GeSSc2Te3 (R3m), +1% (0001) biaxial strain, out-of-plane dimension fixed | r2SCAN+rVV10 | computed bandgap 0.0 eV
B2Ir3Y (P6/mmm) | hybrid DFT (HSE06) | heat of formation -0.8 eV atom⁻¹
CaRuSn (P4/nmm) | rev-vdW-DF2 | heat of formation -0.3 eV atom⁻¹
AcN4VZn2 (I-42m), uniaxial strain ε = -2% along [001] | DFT (r2SCAN) (remark: without LO-TO splitting) | ω_max(Γ) 789 cm^-1